1. BaZn3Ge [I4mm]: r2SCAN density 6.26 g/cm³, energy above competing phases 54 meV/atom, cohesive energy 2.42 eV/atom, states at Fermi level 0.36 per eV per atom
2. Ti₃Fe₄P₈ [P-3m1]: r2SCAN+rVV10 density 4.64 g/cm³, energy above competing phases 246 meV/atom, cohesive energy 4.76 eV/atom, states at Fermi level 0.67 per eV per atom
3. CsTaF₆ [R-3]: r2SCAN+rVV10 energy of formation -3.56 eV/atom
4. PtAuIn₄ [P4/mmm]: r2SCAN volume 22.7 Å³/atom
5. K₂Na₂SiO₄ [P-1]: r2SCAN volume 15.1 Å³/atom
6. La₃Ir₂Pt [R-3c]: r2SCAN energy of formation -0.97 eV/atom
7. Ba5Mn2Te2F10 [R-3m]: r2SCAN with spin-orbit coupling, self-consistent self-consistent anisotropy constant K in r2SCAN -0.46 MJ/m³, self-consistent anisotropy energy per magnetic atom in r2SCAN -0.623 meV
8. Ni(NH₃)₂I₂ [Imm2]: r2SCAN+rVV10 volume 13.4 Å³/atom